| compound | method | remark | result |
|---|---|---|---|
| a-Hf22.1Zr6.5Y3.7Ti1.7O66 | r2SCAN+rVV10 | a learned potential made the glass | average Born effective charge of Hf 4.96 e; average Born effective charge of O -2.49 e; average Born effective charge of Ti 4.57 e; average Born effective charge of Y 3.97 e; average Born effective charge of Zr 5.06 e |
| amorphous As42Sb6Se52 | r2SCAN+rVV10 | a learned potential made the glass | average Born effective charge of As 1.25 e; average Born effective charge of Sb 2.72 e; average Born effective charge of Se -1.32 e |
| amorphous Ga0.23As0.37S0.4 | r2SCAN+rVV10 | a learned potential made the glass | average Born effective charge of As 0.41 e; average Born effective charge of Ga 2.68 e; average Born effective charge of S -1.92 e |
| a-Si20.3K11.8B8.5O59.3 | r2SCAN+rVV10 | a learned potential made the glass | average Born effective charge of B 1.96 e; average Born effective charge of K 1.17 e; average Born effective charge of O -1.55 e; average Born effective charge of Si 3.04 e |
| a-Al21.3Si11.2Li4.4Sr3.2O59.8 | r2SCAN+rVV10 | a learned potential made the glass | average Born effective charge of Al 2.65 e; average Born effective charge of Li 1.08 e; average Born effective charge of O -1.73 e; average Born effective charge of Si 3.08 e; average Born effective charge of Sr 2.44 e |
| amorphous Hf42Si34Al24 oxide | r2SCAN+rVV10 | a learned potential made the glass | average Born effective charge of Al 2.91 e; average Born effective charge of Hf 4.60 e; average Born effective charge of O -2.01 e; average Born effective charge of Si 3.42 e |
| a-Si26.7Ca15.7O34.6N23 | r2SCAN+rVV10 | a learned potential made the glass | average Born effective charge of Ca 2.39 e; average Born effective charge of N -2.24 e; average Born effective charge of O -1.93 e; average Born effective charge of Si 3.04 e |
| a-Si17.5Al10.2Zr7.4O65 | r2SCAN+rVV10 | a learned potential made the glass | average Born effective charge of Al 2.80 e; average Born effective charge of O -1.84 e; average Born effective charge of Si 3.35 e; average Born effective charge of Zr 4.44 e |
| a-Ti25.3Hf6.5Ba2.4O65.9 | r2SCAN+rVV10 | a learned potential made the glass | average Born effective charge of Ba 2.98 e; average Born effective charge of Hf 5.37 e; average Born effective charge of O -2.58 e; average Born effective charge of Ti 5.06 e |
| a-SiSe (atomic ratio Si:Se = 49:51) | r2SCAN+rVV10 | a learned potential made the glass | average Born effective charge of Se -1.29 e; average Born effective charge of Si 1.34 e |
| a-Al23.5La9.8Mg9.4O53.3N4 | r2SCAN+rVV10 | a learned potential made the glass | average Born effective charge of Al 2.60 e; average Born effective charge of La 3.93 e; average Born effective charge of Mg 2.02 e; average Born effective charge of N -2.26 e; average Born effective charge of O -2.05 e |
| a-Ba15.4B12.6Si12.6O59.4 | r2SCAN+rVV10 | a learned potential made the glass | average Born effective charge of B 2.10 e; average Born effective charge of Ba 2.63 e; average Born effective charge of O -1.77 e; average Born effective charge of Si 3.07 e |
| a-InGeSe (atomic ratio In:Ge:Se = 17:23:60) | r2SCAN+rVV10 | a learned potential made the glass | average Born effective charge of Ge 2.37 e; average Born effective charge of In 3.03 e; average Born effective charge of Se -1.77 e |
| a-GaGeAsSe (atomic ratio Ga:Ge:As:Se = 6:14:18:62) | r2SCAN+rVV10 | a learned potential made the glass | average Born effective charge of As 1.63 e; average Born effective charge of Ga 2.42 e; average Born effective charge of Ge 2.46 e; average Born effective charge of Se -1.26 e |
| a-GeTeS (atomic ratio Ge:Te:S = 15:50:35) | r2SCAN+rVV10 | a learned potential made the glass; the alloy has partly unmixed | average Born effective charge of Ge 2.86 e; average Born effective charge of S -1.67 e; average Born effective charge of Te 0.32 e |
| amorphous Ge22Se66S7Te5 | r2SCAN+rVV10 | a learned potential made the glass | average Born effective charge of Ge 2.41 e; average Born effective charge of S -1.41 e; average Born effective charge of Se -0.70 e; average Born effective charge of Te 0.53 e |
| a-Ta21.2Zr8.6O70.2 | r2SCAN+rVV10 | a learned potential made the glass | average Born effective charge of O -2.51 e; average Born effective charge of Ta 6.11 e; average Born effective charge of Zr 5.42 e |
| a-Si34.3Ca3O45.2N17.6 | r2SCAN+rVV10 | a learned potential made the glass | average Born effective charge of Ca 2.36 e; average Born effective charge of N -2.05 e; average Born effective charge of O -1.74 e; average Born effective charge of Si 3.14 e |
| a-GeAsSe (atomic ratio Ge:As:Se = 22:44:34) | r2SCAN+rVV10 | a learned potential made the glass | average Born effective charge of As 0.16 e; average Born effective charge of Ge 2.00 e; average Born effective charge of Se -1.51 e |
| a-La27.6Al14.2O48.8N9.3 | r2SCAN+rVV10 | a learned potential made the glass | average Born effective charge of Al 2.54 e; average Born effective charge of La 4.01 e; average Born effective charge of N -2.77 e; average Born effective charge of O -2.47 e |
| a-Si18.5Al10.6P5.1O65.8 | r2SCAN+rVV10 | a learned potential made the glass | average Born effective charge of Al 2.73 e; average Born effective charge of O -1.61 e; average Born effective charge of P 3.54 e; average Born effective charge of Si 3.17 e |
| a-Si14.1Al10.9Hf10.2O64.9 | r2SCAN+rVV10 | a learned potential made the glass | average Born effective charge of Al 2.84 e; average Born effective charge of Hf 4.50 e; average Born effective charge of O -1.90 e; average Born effective charge of Si 3.34 e |
| a-Al18.9Si14.8Mg4.2O62.1 | r2SCAN+rVV10 | a learned potential made the glass | average Born effective charge of Al 2.74 e; average Born effective charge of Mg 2.07 e; average Born effective charge of O -1.72 e; average Born effective charge of Si 3.16 e |
| a-Si23.7Y15.1O43.4N17.7 | r2SCAN+rVV10 | a learned potential made the glass | average Born effective charge of N -2.37 e; average Born effective charge of O -2.06 e; average Born effective charge of Si 3.17 e; average Born effective charge of Y 3.71 e |
| a-PbGeAsSe (atomic ratio Pb:Ge:As:Se = 11.4:4.3:25.7:58.6) | r2SCAN+rVV10 | a learned potential made the glass | average Born effective charge of As 1.83 e; average Born effective charge of Ge 2.63 e; average Born effective charge of Pb 3.36 e; average Born effective charge of Se -1.65 e |
| amorphous Ta62La38 oxide | r2SCAN+rVV10 | a learned potential made the glass | average Born effective charge of La 4.36 e; average Born effective charge of O -2.46 e; average Born effective charge of Ta 5.74 e |
| a-Zr18.9Bi11.3Pb7.5O62.3 | r2SCAN+rVV10 | a learned potential made the glass | average Born effective charge of Bi 3.93 e; average Born effective charge of O -2.61 e; average Born effective charge of Pb 2.96 e; average Born effective charge of Zr 5.04 e |
| amorphous C44B35Si21 at 2.629 g/cm³ | r2SCAN+rVV10 | a learned potential made the glass | average Born effective charge of B 1.43 e; average Born effective charge of C -2.43 e; average Born effective charge of Si 2.71 e |
| a-GeAsSe (atomic ratio Ge:As:Se = 24:37:39) | r2SCAN+rVV10 | a learned potential made the glass | average Born effective charge of As 0.22 e; average Born effective charge of Ge 2.09 e; average Born effective charge of Se -1.52 e |
| amorphous Ge21In20P12Se47 | r2SCAN+rVV10 | a learned potential made the glass | average Born effective charge of Ge 1.93 e; average Born effective charge of In 3.22 e; average Born effective charge of P -0.36 e; average Born effective charge of Se -2.14 e |
| a-Zr16.3Sc7.8Hf6.4Al5O64.5 | r2SCAN+rVV10 | a learned potential made the glass | average Born effective charge of Al 3.06 e; average Born effective charge of Hf 4.99 e; average Born effective charge of O -2.46 e; average Born effective charge of Sc 3.78 e; average Born effective charge of Zr 5.03 e |
| a-Hf18.9Bi9.8Si6.3O65 | r2SCAN+rVV10 | a learned potential made the glass | average Born effective charge of Bi 4.13 e; average Born effective charge of Hf 4.97 e; average Born effective charge of O -2.42 e; average Born effective charge of Si 3.59 e |